Simulation summary

According to r2SCAN+rVV10, a short-circuited Ru(0001)/wurtzite Zn0.67Mg0.33O(0001)/Ru(0001) capacitor (abrupt-interface single-domain model, film of 8 cation layers, zigzag-chain ordering of the minority cation, hcp Ru coherently strained to the film) (remark: the same calculation in HSE06 missed its lab check; a band edge is near the Fermi level in r2SCAN+rVV10, so carriers may spill into the film) has an electron barrier height for polarization directed away from the interface of -0.27 eV, an EC − EF at the interface that the polarisation points towards of 0.78 eV, a p-type SBH (polarization away from the interface) of 2.40 eV and a Φp (P pointing toward the interface) of 1.34 eV.

According to rev-vdW-DF2//r2SCAN+rVV10, SiMe3Cl adsorbed on hydroxylated monoclinic ZrO2(-111), with 2.3 terminal OH, 2.3 bridging OH and 2.3 H2O per nm² (coverage 0.75 per nm², reacted: split into SiC3H9 (on O) and Cl (on Zr), 1 Si-Cl bond opened) (remark: not checked against measurements; other products may be lower) has a reactive adsorption energy from the gas (negative if exothermic) of -1.22 eV.

According to DFT-LDA, Mg+Si co-substituted Al0.67Sc0.33N in the zinc blende structure (cation site fractions: Mg 2.08%, Si 2.08%) (zero external stress, random alloy modelled by one Al30Sc16SiMgN48 SQS) (remark: not checked against measurements) has an a-axis length of 4.497 Å.

According to r²SCAN, cleavage through a sheet of Al on Si sites in the (111) plane of CoSi2 [Fm-3m] (fluorite-type structure, 2.05 Al per nm² or 1 per 4 primitive cells of the plane, neutral cell, cut between atomic planes 1.53 Å apart, with Si outermost on both sides, with Al in the crystal before cleaving) has a Bader charge on Al of 2.11 e, a nearest Al–Co separation of 2.359 Å and a dilation normal to the plane of the sheet of 0.01 Å.

According to ωB97M-V on a saddle from the learned potential OrbMol-v2, ScBr3 + SiF2 → Sc(SiBrF2)Br2 (insertion, gas phase) (remark: not checked against measurements; DFT didn't confirm this saddle) has an electronic energy of the transition structure in step 2 of the 2-step singlet mechanism referenced to the isolated reactants of -87.3 kJ mol⁻¹.

According to RPBE//r2SCAN+rVV10, the reaction SiH3* → SiH2* + H* (decomposition of an adsorbed fragment; the group's H moves to a surface Si atom that is two bonds from its site) at the two atoms of one dimer (Si-SiH3 and Si-H) on otherwise clean 2×1-reconstructed Si(001) under an in-plane strain of +3.0% (slab model with a 2.51 nm² lateral cell) (remark: r2SCAN+rVV10 missed its lab check on barriers; a bare dimer is flat rather than buckled in some state; a spin crossing wasn't calculated; its electronic state is in doubt; on this stretched face a flat dimer may be lower) has a reverse barrier of 0.41 eV.

According to HSE06 on r2SCAN geometries, Si on Al's site at the perfect basal screw dislocation in AlN [P63mc] (Burgers vector 1/3⟨11-20⟩, line along ⟨11-20⟩, core structure: shuffle set, in the middle of a six-membered ring, one defect per 12.4 Å of line) (remark: the same calculation in r2SCAN missed its lab check in Si) has a binding energy to the dislocation (positive = attractive) at a Fermi level 0.27 eV above the VBM of 0.13 eV and a binding energy to the dislocation (positive = attractive) at a Fermi level 5.28 eV above the VBM of 2.62 eV.

According to HSE, a Hf atom (bonded to 5 O at 1.94 to 2.16 Å; 2.3 Å from the defect's centre; 1.0 Å into the orthorhombic Hf0.5Zr0.5O2 from the interface) at an O vacancy (charge +2; 0.6 Å into the amorphous SiO2 from the interface) in a stack of o-Hf0.5Zr0.5O2(100) on a-SiO2 (remark: one small model of the interface; the alloy is an ordered stand-in; includes a wider rearrangement of the stack; atoms move off their sites) has a ground-state Hf partial charge from intrinsic atomic orbitals of 1.60 e.

According to harmonic transition-state theory on rev-vdW-DF2, the elementary step SiH2I2* → SiHI2* + H* on TaSi2(10-12) (Si termination) with N(CH3)2 pre-adsorbed at 3.9 per nm² (slab area 1.53 × 10⁻¹⁴ cm² per cell) (remark: this method missed its lab check on clean surfaces' barriers; an adsorbed state may be short-lived; it may split as it lands; the layer rearranges into a higher form than its reference, and a lower one may exist; the barrier may be far too high, as the top wasn't joined to the reactant; no saddle, as the path falls straight to the products) has a log10 k_fwd (s⁻¹) at 200 °C of 6.4, a log10 k_fwd (s⁻¹) at 300 °C of 7.4 and a log10 k_fwd (s⁻¹) at 400 °C of 8.1.

At the r²SCAN level, C trapped at a vacancy of Ti in titanium diboride (TiB2) [P6/mmm, hexagonal] (C coordinated to 3 B, host B in off-lattice positions) shows a Bader charge on C of -2.20 e and a C Bader volume of 12.0 Å3.

According to G0W0@ωB97X-D3(BJ)//ωB97X-D3(BJ), gaseous AsH2(OiPr) (name: isopropoxyarsine) has a binding energy of occupied level 7 counted down from the HOMO, degenerate levels counted once of 13.9 eV, a binding energy of occupied level 8 counted down from the HOMO, degenerate levels counted once of 15.1 eV, a binding energy of occupied level 9 counted down from the HOMO, degenerate levels counted once of 15.6 eV, a binding energy of occupied level 10 counted down from the HOMO, degenerate levels counted once of 16.3 eV and a binding energy of occupied level 11 counted down from the HOMO, degenerate levels counted once of 19.2 eV.

At the r2SCAN ΔSCF on r2SCAN+rVV10 geometries level, an N atom (in C10H29N5Ta; bonded to 2 C and Ta, and to Si of the surface; N-C 1.50 to 1.51 Å, N-Ta 2.25 Å, N-surface Si 1.84 Å) of reacted Ta(NMe2)5 (split into C8H23N4Ta (on N and Si), H (on N) and C2H6N (on Si)) on pristine β-Si3N4(0001) (surface coverage 0.67 nm⁻²) (remark: its lab check passed, but had no case like this; the surface is metastable, as it has a lower form; other products may be lower) shows a N 1s BE (vs. E_vac of the adsorbate-free surface, one-point calibration to experiment) of 405.13 eV, a N 1s binding energy shift relative to the substrate peak of 2.49 eV, a ΔBE_initial(N 1s) vs. substrate peak of 2.51 eV and a final-state (screening) contribution to the N 1s binding energy shift from the substrate line of -0.02 eV.